Q: What does HSE06 give for diffusion of Y-site Zr via Y vacancies in C-type Y₂O₃ (path: the lowest for long-range travel, charge -2) (remark: a rival form or path lies close; not checked against measurements)?
A: The migration volume (positive if pressure raises the barrier) is 6.6 Å³, the slope of the migration barrier with tensile biaxial strain in the (001) plane (minimum over orientations) is -260 meV/%, the slope of the migration barrier with tensile biaxial strain in the (001) plane (maximum over orientations) is 65 meV/%, the slope of the migration barrier with tensile strain under uniaxial stress along [110] (minimum over orientations) is -151 meV/% and the slope of the migration barrier with tensile strain under uniaxial stress along [110] (maximum over orientations) is 50 meV/%.

Q: What does HSE06 give for Co interstitial migration in MgO [#225] (path: the lowest for long-range travel, charge +1) (remark: a rival form or path lies close; not checked against measurements)?
A: The migration volume (positive if pressure raises the barrier) is 0.6 Å³.

Task: estimate the HSE06 result for S interstitial migration in zinc-blende InP [#216] (path: the lowest for long-range travel, charge 0) (remark: the same calculation in r2SCAN missed its lab check).
Answer: migration volume (positive if pressure raises the barrier) 2.7 Å³, slope of the migration barrier with tensile biaxial strain in the (001) plane (minimum over orientations) -38 meV/%, slope of the migration barrier with tensile biaxial strain in the (001) plane (maximum over orientations) 43 meV/%, slope of the migration barrier with tensile strain under uniaxial stress along [110] (minimum over orientations) -19 meV/% and slope of the migration barrier with tensile strain under uniaxial stress along [110] (maximum over orientations) 53 meV/%

Task: estimate the RPBE result for diffusion of Ni-site Co via Ni vacancies in fcc Ni (path: the lowest for long-range travel) (remark: a rival form or path lies close; this method missed its lab check).
Answer: migration volume (positive if pressure raises the barrier) 2.0 Å³, slope of the migration barrier with tensile biaxial strain in the (111) plane (minimum over orientations) -34 meV/%, slope of the migration barrier with tensile biaxial strain in the (111) plane (maximum over orientations) -29 meV/%, slope of the migration barrier with tensile strain under uniaxial stress along [100] (minimum over orientations) -76 meV/% and slope of the migration barrier with tensile strain under uniaxial stress along [100] (maximum over orientations) 28 meV/%

Q: What does HSE06 give for Te migration by the vacancy mechanism in zinc-blende GaAs [F-43m] (path: the lowest for long-range travel, on As's site, paired with a vacancy of As, charge -2) (remark: a rival form or path lies close; the same calculation in r2SCAN missed its lab check)?
A: The migration volume (positive if pressure raises the barrier) is -9.9 Å³, the slope of the migration barrier with tensile biaxial strain in the (001) plane (minimum over orientations) is -46 meV/%, the slope of the migration barrier with tensile biaxial strain in the (001) plane (maximum over orientations) is 138 meV/%, the slope of the migration barrier with tensile strain under uniaxial stress along [110] (minimum over orientations) is -103 meV/% and the slope of the migration barrier with tensile strain under uniaxial stress along [110] (maximum over orientations) is 156 meV/%.

Q: What does PBEsol give for Pt interstitial migration in sapphire (Al₂O₃) (path: the lowest for long-range travel, charge 0) (remark: depends on the cell's size; a rival form or path lies close; not checked against measurements)?
A: The migration volume (positive if pressure raises the barrier) is 0.5 Å³, the slope of the migration barrier with tensile biaxial strain in the (001) plane is -57 meV/%, the slope of the migration barrier with tensile strain under uniaxial stress along [100] (minimum over orientations) is -62 meV/% and the slope of the migration barrier with tensile strain under uniaxial stress along [100] (maximum over orientations) is 10 meV/%.

Task: estimate the r2SCAN result for diffusion of N-site C via N vacancies in sinoite (Si₂N₂O) (path: the lowest for long-range travel along one line, charge 0) (remark: a rival form or path lies close; not checked against measurements).
Answer: migration volume (positive if pressure raises the barrier) 6.3 Å³, slope of the migration barrier with tensile biaxial strain in the (001) plane -124 meV/% and slope of the migration barrier with tensile strain under uniaxial stress along [100] -72 meV/%

Task: estimate the PBEsol result for In migration by the vacancy mechanism in rock-salt ZrN [Fm-3m] (path: the lowest for long-range travel, on Zr's site, paired with a vacancy of Zr) (remark: a rival form or path lies close; not checked against measurements).
Answer: migration volume (positive if pressure raises the barrier) 7.6 Å³, slope of the migration barrier with tensile biaxial strain in the (001) plane (minimum over orientations) -278 meV/%, slope of the migration barrier with tensile biaxial strain in the (001) plane (maximum over orientations) -172 meV/%, slope of the migration barrier with tensile strain under uniaxial stress along [100] (minimum over orientations) -117 meV/% and slope of the migration barrier with tensile strain under uniaxial stress along [100] (maximum over orientations) -27 meV/%

Q: What does HSE06 give for C migration by the interstitial mechanism in cubic Sc2O3 [Ia-3] (path: the lowest for long-range travel, charge -2) (remark: a rival form or path lies close; not checked against measurements)?
A: The migration volume (positive if pressure raises the barrier) is -1.7 Å³, the slope of the migration barrier with tensile biaxial strain in the (001) plane (minimum over orientations) is 9 meV/%, the slope of the migration barrier with tensile biaxial strain in the (001) plane (maximum over orientations) is 38 meV/%, the slope of the migration barrier with tensile strain under uniaxial stress along [110] (minimum over orientations) is -130 meV/% and the slope of the migration barrier with tensile strain under uniaxial stress along [110] (maximum over orientations) is 145 meV/%.

Q: What does HSE06 give for Hf interstitial migration in monoclinic ZrO₂ (path: the lowest for long-range travel along one line, charge +2) (remark: a rival form or path lies close; not checked against measurements)?
A: The migration volume (positive if pressure raises the barrier) is 5.8 Å³, the slope of the migration barrier with tensile biaxial strain in the (001) plane is -56 meV/% and the slope of the migration barrier with tensile strain under uniaxial stress along [100] is 73 meV/%.

Task: estimate the PBEsol result for P interstitial migration in cubic BN (path: the lowest for long-range travel, charge +1) (remark: a rival form or path lies close; not checked against measurements).
Answer: migration volume (positive if pressure raises the barrier) 1.3 Å³, slope of the migration barrier with tensile biaxial strain in the (001) plane (minimum over orientations) -170 meV/%, slope of the migration barrier with tensile biaxial strain in the (001) plane (maximum over orientations) 199 meV/%, slope of the migration barrier with tensile strain under uniaxial stress along [110] (minimum over orientations) -86 meV/% and slope of the migration barrier with tensile strain under uniaxial stress along [110] (maximum over orientations) 207 meV/%

Q: What does r2SCAN give for Pd interstitial migration in ZrSiO₄ [#141] (path: the lowest for long-range travel along one line, charge 0) (remark: a rival form or path lies close; not checked against measurements)?
A: The migration volume (positive if pressure raises the barrier) is -0.2 Å³, the slope of the migration barrier with tensile biaxial strain in the (001) plane is -3 meV/% and the slope of the migration barrier with tensile strain under uniaxial stress along [100] is -1 meV/%.